DFT results

Q: What does r2SCAN meta-GGA give for Sn₄Cu₂Pd [C2/m, no. 12]?
A: The formation energy is -0.10 eV per atom.

Task: estimate the HSE06+D3(BJ) result for C31H19N3 [Cc].
Answer: calculated smallest direct gap 3.150 eV

Q: What does HSE06+D3(BJ) give for WTiS₂Se₂ [P3̄m1, no. 164] (same cell size and shape as NbWS₂Se₂)?
A: The density of states within about 0.4 eV of the Fermi level is 0.144 states/eV per atom.

Q: What does PET-OMat-S (machine-learned potential) give for RhNiAl₃ [P3m1, no. 156]?
A: The volume is 14.8 Å³ per atom.

Q: What does DFT (PBEsol) give for PdCo₃Mn₄ [P4/mmm, no. 123]?
A: The formation energy is 0.02 eV per atom.

Task: estimate the rVV10 result for C₄H₂₀B₄F₂N₂O₆ [P1̄, no. 2] (external pressure of 3 GPa) (remark: doubtful).
Answer: hole mass (harmonic mean over directions) 5.439 m_e

Task: estimate the DFT (PBEsol) result for MnNi2 [Pnma] (on the lattice of MnPd2).
Answer: density of states within about 0.4 eV of the Fermi level 1.412 states/eV per atom and largest spin moment on one atom 3.723 μB

Task: estimate the DFT (PBEsol) result for A15 InNb₃ (-1% (001) biaxial strain).
Answer: density of states within about 0.2 eV of the Fermi level 1.508 states/eV per atom, energy relative to the unstrained cell 2.923 meV/atom and mean in-plane stress, positive in tension -2.654 GPa

Q: What does DFT (PBEsol) give for SrCaPd2O6 [Amm2] (-2.4% uniaxial strain along [010], other dimensions held)?
A: The calculated band gap is 0.66 eV.

Task: estimate the r²SCAN+rVV10 result for Al₂Cd₃P₄ [C2/c, no. 15] (remark: doubtful: it includes the strain energy of another functional's geometry).
Answer: formation energy -0.27 eV per atom

Task: estimate the PET-MAD-S 1.6 (machine-learned potential) result for SnZn₆SiNF [F4̄3m, no. 216].
Answer: lowest optical phonon at the zone centre (negative if imaginary) -157.1 cm⁻¹

Q: What does DFT (PBEsol) give for Ga₂CuBa [Cmcm, no. 63]?
A: The volume is 22.0 Å³ per atom.